| Crystal | Symmetry | Method | Remark | Hf2ZrTiO8–Si2ZrTiO8 mixing energy (Pmm2 endmembers as reference) [meV/atom] |
|---|---|---|---|---|
| HfSiZrTiO8 | Pmm2 | vdW-DF-cx | doubtful: the cell and its end members may not have kept one structure | 44.26 |